Si4GeC3 (P-43m) (-3% biaxial strain in the (001) plane) was studied in PBE, where its density equals 3.713 g/cm³, its mean distance to the nearest neighbour equals 1.976 Å, its shortest distance from C to its first shell of neighbours equals 1.943 Å, its longest distance from C to its first shell of neighbours equals 1.958 Å and its strain normal to the (001) plane equals 2.119 %.
Experiment gives SnSSe (P-3m1) a = 3.716 Å (CdI2 type (C6)). Within r2SCAN+D3(BJ), SnSSe (P-3m1) is found to have a density of 5.170 g/cm³, a mean distance to the nearest neighbour of 2.641 Å, a lattice constant a of 3.743 Å and a mean distance from the Sn site to its 6 nearest neighbours of 2.641 Å.
When CuAlTe2 (chalcopyrite, I-42d) is measured, the density is 5.5 g/cm³. Within PBE+D3(BJ), CuAlTe2 (Amm2) is found to have a density of 6.017 g/cm³, a mean distance to the nearest neighbour of 2.677 Å, a lattice constant a of 3.750 Å, a lattice constant b of 3.728 Å and a mean distance from the Cu site to its 5 nearest neighbours of 2.755 Å.
Within PBE, Au$_{3}$Fe (C2/m) is found to have a density of 16.07 g/cm³, a mean distance to the nearest neighbour of 2.781 Å, a lattice constant a of 9.533 Å, a lattice constant b of 2.863 Å, a lattice constant c of 4.993 Å and a β of the conventional cell of 101.3 °.
WVGeSi$_{3}$ (Cm) was studied in r2SCAN, where its density equals 8.053 g/cm³, its mean distance to the nearest neighbour equals 2.581 Å, its lattice constant a equals 8.481 Å, its lattice constant b equals 3.212 Å, its lattice constant c equals 6.393 Å and its β of the conventional cell equals 112.0 °.
Within PBEsol, CaSrTiZrO$_{6}$ (F-43m) is found to have a density of 4.735 g/cm³, a mean distance to the nearest neighbour of 2.126 Å, a lattice constant a of 7.984 Å and a mean distance from the Ca site to its 12 nearest neighbours of 2.823 Å.
Within r2SCAN, La2ScTiO6 (Fm-3m) is found to have a density of 6.075 g/cm³, a mean distance to the nearest neighbour of 2.137 Å, a lattice constant a of 7.991 Å and a mean distance from the Ti site to its 6 nearest neighbours of 1.953 Å.
Within PBEsol, Na$_{4}$Mn$_{4}$PAs$_{3}$ (Pmm2) (alternating spin-up and spin-down (100) planes) is found to have a density of 4.247 g/cm³ and a mean distance to the nearest neighbour of 2.613 Å.
Within PBEsol, CoRu$_{2}$ (Fm-3m) is found to have a density of 10.24 g/cm³, a mean distance to the nearest neighbour of 2.395 Å, a lattice constant a of 5.532 Å and a mean distance from the Ru site to its 4 nearest neighbours of 2.395 Å.
Within PBEsol, SnSi$_{2}$ (P-3m1) is found to have a density of 4.057 g/cm³, a mean distance to the nearest neighbour of 2.451 Å, a lattice constant a of 3.989 Å, a lattice constant c of 10.39 Å and a mean distance from the Sn site to its 4 nearest neighbours of 2.697 Å.
Within PBE, Pb$_{2}$ZrHfO$_{6}$ (Pmm2) is found to have a density of 8.765 g/cm³, a mean distance to the nearest neighbour of 2.116 Å, a lattice constant a of 4.156 Å, a lattice constant b of 5.897 Å, a lattice constant c of 6.031 Å and a mean distance from the Hf site to its 6 nearest neighbours of 2.102 Å.
Ir$_{4}$GeSi (R-3m) was studied in PBEsol, where its density equals 15.89 g/cm³, its mean distance to the nearest neighbour equals 2.428 Å, its lattice constant a equals 3.998 Å, its lattice constant c equals 19.70 Å and its mean distance from the Ir site to its 10 nearest neighbours equals 2.681 Å.
Within PBE, Zn$_{5}$Sn$_{7}$ (I4mm) is found to have a density of 6.676 g/cm³, a mean distance to the nearest neighbour of 2.783 Å, a lattice constant a of 9.347 Å, a lattice constant c of 6.593 Å and a mean distance from the Zn site to its first shell of neighbours of 2.977 Å.
Within r2SCAN, TaSe$_{4}$ (P4/mcc) is found to have a density of 7.199 g/cm³, a mean distance to the nearest neighbour of 2.576 Å, a lattice constant a of 5.969 Å, a lattice constant c of 6.434 Å and a mean distance from the Se site to its 5 nearest neighbours of 2.796 Å.
Within PBE, Mg$_{4}$HfSnSi$_{2}$N$_{8}$ (P1) is found to have a density of 4.719 g/cm³, a mean distance to the nearest neighbour of 1.916 Å, a lattice constant a of 5.109 Å, a lattice constant b of 5.719 Å, a lattice constant c of 6.776 Å and a mean distance from the Hf site to its 4 nearest neighbours of 2.054 Å.
Experimentally, HgS (alpha, P3121) has a density of 8.1 g/cm³ (298 K). Within r2SCAN, HgS (P6$_{3}$mc) is found to have a density of 7.382 g/cm³, a mean distance to the nearest neighbour of 2.570 Å, a lattice constant a of 4.199 Å, a lattice constant c of 13.71 Å and a mean distance from the Hg site to its 4 nearest neighbours of 2.571 Å.
Within r2SCAN, RuCu$_{4}$ (R-3m) is found to have a density of 9.758 g/cm³, a mean distance to the nearest neighbour of 2.535 Å, a lattice constant a of 2.583 Å, a lattice constant c of 31.39 Å and a mean distance from the Ru site to its 12 nearest neighbours of 2.611 Å.
Within PBEsol, InGaAsSb (Pm) is found to have a density of 5.581 g/cm³, a mean distance to the nearest neighbour of 2.569 Å, a lattice constant a of 6.102 Å, a lattice constant b of 4.304 Å, a lattice constant c of 8.638 Å and a β of the conventional cell of 90.04 °.
Within PBE, PbZn$_{5}$SeTe$_{5}$ (P3m1) is found to have a density of 5.597 g/cm³, a mean distance to the nearest neighbour of 2.671 Å, a lattice constant a of 4.338 Å, a lattice constant c of 22.77 Å and a mean distance from the Zn site to its 4 nearest neighbours of 2.654 Å.
When Cs2TiCl6 (Fm-3m) is measured, the density is 3.28 g/cm³ (298 K) and a = 10.23 Å. Cs2TiCl6 (Fm-3m) was studied in PBEsol, where its density equals 3.315 g/cm³, its mean distance to the nearest neighbour equals 2.621 Å, its lattice constant a equals 10.18 Å and its mean distance from the Cs site to its 12 nearest neighbours equals 3.605 Å.
Within PBE+D3(BJ), ZnGeN$_{2}$ (R3m) is found to have a density of 5.896 g/cm³, a mean distance to the nearest neighbour of 1.880 Å, a lattice constant a of 3.198 Å, a lattice constant c of 15.84 Å and a mean distance from the Ge site to its first shell of neighbours of 1.785 Å.
Sc$_{2}$Al$_{5}$BN$_{8}$ (P3m1) was studied in PBE, where its density equals 3.265 g/cm³, its mean distance to the nearest neighbour equals 1.866 Å, its lattice constant a equals 3.168 Å, its lattice constant c equals 20.34 Å and its mean distance from the Sc site to its 4 nearest neighbours equals 2.047 Å.
Y$_{2}$InN$_{3}$ (C2/m) was studied in PBEsol, where its density equals 6.743 g/cm³, its mean distance to the nearest neighbour equals 2.386 Å, its lattice constant a equals 5.896 Å, its lattice constant b equals 10.20 Å, its lattice constant c equals 5.829 Å and its β of the conventional cell equals 109.9 °.
HgSb (Pbca) was studied in PBEsol, where its density equals 9.283 g/cm³, its mean distance to the nearest neighbour equals 2.770 Å, its lattice constant a equals 6.665 Å, its lattice constant b equals 8.174 Å, its lattice constant c equals 8.468 Å and its mean distance from the Hg site to its 5 nearest neighbours equals 3.026 Å.